Formula; Symmetry; Case; experiment; Method; Remark; Result
BaSrHf2O6; P4/mmm; -0.8% biaxial strain in the (110) plane; -; DFT-PBEsol; -; "hole effective mass (harmonic mean over directions) 1.173 m0; ΔE vs. the undeformed cell 2.128 meV/atom; mean in-plane stress (negative in compression) -2.865 GPa"
Li₃Bi; Fm3̄m; at a pressure of 2 GPa; -; DFT-PBE; -; hole effective mass (harmonic mean over directions) 0.213 m0
Cs₂NaAuCl₆; I4/mmm; under biaxial strain of +1.2% in the (110) plane; -; DFT-PBEsol; doubtful; hole effective mass (harmonic mean over directions) 2.302 m0
Mg₃SeTe₂; Imm2; -; -; GLLB-SC; doubtful; hole effective mass (harmonic mean over directions) 0.825 m0
Y₂InGaN₄; R3m; -; -; DFT-PBEsol; -; hole effective mass (harmonic mean over directions) 0.634 m0
LiCdF3; Pm-3m; -; -; DFT-PBE; doubtful; hole effective mass (harmonic mean over directions) 2.398 m0
PbSnO₂; P4mm; +1% uniaxial deformation along [001]; -; GLLB-SC; doubtful; hole effective mass (harmonic mean over directions) 1.984 m0
Ga₃AlAs₃Sb; Pmm2; -; -; DFT (LDA); -; "hole effective mass (harmonic mean over directions) 0.084 m0; GH 40.36 GPa; Hill Young's modulus EH 101.3 GPa"
GeSi₃; Cm; +1.5% uniaxial deformation along [100]; -; GFN1-xTB (tight binding); -; "hole effective mass (harmonic mean over directions) 0.257 m0; ΔE vs. the undeformed cell 1.792 meV/atom; applied uniaxial stress (σ > 0 for tension) 1.696 GPa"
MnO; R3̄m; under biaxial strain of -1% in the (0001) plane; unstrained MnO (NaCl type, rhombohedrally distorted, R-3m): ordered moment = 4.7 μB (for Mn); DFT-PBEsol; -; "hole effective mass (harmonic mean over directions) 0.698 m0; maximum local spin moment 4.260 μB; ΔE vs. the undeformed cell 1.904 meV/atom; mean in-plane stress (negative in compression) -2.756 GPa"
ScInN₂; Cm; -; -; WC; -; hole effective mass (harmonic mean over directions) 0.553 m0
GaAlN2; Cm; -2.4% biaxial strain in the (100) plane; -; DFT-PBE; -; "hole effective mass (harmonic mean over directions) 0.652 m0; ΔE vs. the undeformed cell 17.96 meV/atom; mean in-plane stress (negative in compression) -11.11 GPa"
AsI3; R-3; at 1 GPa; -; r2SCAN+D3(BJ); doubtful; hole effective mass (harmonic mean over directions) 0.904 m0
Al₃PAs₂; Cmc2₁; +3% uniaxial deformation along [010]; -; rSCAN; -; "hole effective mass (harmonic mean over directions) 0.363 m0; ΔE vs. the undeformed cell 7.599 meV/atom; applied uniaxial stress (σ > 0 for tension) 3.706 GPa"
h-BN; P6₃/mmc; -; -; rev-vdW-DF2; doubtful; hole effective mass (harmonic mean over directions) 0.935 m0
Sn₂S₃Se; Imm2; +2.4% [100] uniaxial strain, lateral dimensions fixed; -; DFT (r2SCAN); doubtful; hole effective mass (harmonic mean over directions) 0.946 m0
GaAlP₂; Cm; +2.4% uniaxial deformation along [010]; -; DFT-PBEsol; -; "hole effective mass (harmonic mean over directions) 0.343 m0; ΔE vs. the undeformed cell 4.578 meV/atom; applied uniaxial stress (σ > 0 for tension) 2.984 GPa"
SnSiGeO₆; P1; under biaxial strain of -1.5% in the (001) plane; -; DFT-PBE; doubtful; hole effective mass (harmonic mean over directions) 4.241 m0
LuAlO₃; Imma; applied [100]–[010] shear of +1.5%; -; DFT-PBEsol; -; "hole effective mass (harmonic mean over directions) 1.096 m0; ΔE vs. the undeformed cell 0.637 meV/atom; shear stress 1.349 GPa"
RbLiTa₂O₆; Pmm2; -; -; DFT-PBE; doubtful; hole effective mass (harmonic mean over directions) 1.877 m0
W₃SeO₁₂; Pmm2; -; -; DFT (r2SCAN); doubtful; hole effective mass (harmonic mean over directions) 1.614 m0
Pb₂HfSnO₆; Pmm2; -; -; PBE+U; doubtful; hole effective mass (harmonic mean over directions) 0.689 m0
Rb₂MoO₄; Fd3̄m; -; -; DFT (r2SCAN); -; hole effective mass (harmonic mean over directions) 3.038 m0
Al₂AsSb; C222; -; -; DFT-PBEsol; -; "hole effective mass (harmonic mean over directions) 0.205 m0; GH 33.35 GPa; Hill Young's modulus EH 84.79 GPa; Poisson's ratio νH in the Hill approximation 0.271; empirically estimated Vickers hardness 5.035 GPa"
GeSiO₄; P6̄m2; at a pressure of 4 GPa; -; DFT-PBEsol; doubtful; hole effective mass (harmonic mean over directions) 1.785 m0
TiWO₅; Pmc2₁; -; -; DFT-PBEsol; doubtful; hole effective mass (harmonic mean over directions) 1.738 m0
tetragonal Ru₂Ge₃; -; under biaxial strain of -0.75% in the (001) plane; -; DFT (r2SCAN); -; "hole effective mass (harmonic mean over directions) 0.261 m0; ΔE vs. the undeformed cell 2.023 meV/atom; mean in-plane stress (negative in compression) -2.666 GPa"
MoSeTe; Pm; ε_biax = +1.6% in the (001) plane, all other strains zero; -; vdW-DF-C09; -; "hole effective mass (harmonic mean over directions) 1.319 m0; ΔE vs. the undeformed cell 6.350 meV/atom; mean in-plane stress (negative in compression) 2.672 GPa"
Cd₃Al₂SiO₈; Cm; -; -; DFT-PBE; doubtful; hole effective mass (harmonic mean over directions) 3.732 m0
HfTi3O8; P2; +2% biaxial strain in the (001) plane; -; DFT-PBE; -; hole effective mass (harmonic mean over directions) 1.865 m0
In3AlN4; Cm; -0.75% biaxial strain in the (001) plane; -; TPSS; doubtful: the gap is so narrow that the bands may be inverted; hole effective mass (harmonic mean over directions) 0.121 m0
YTaO4; P21; -; -; GLLB-SC; -; hole effective mass (harmonic mean over directions) 2.244 m0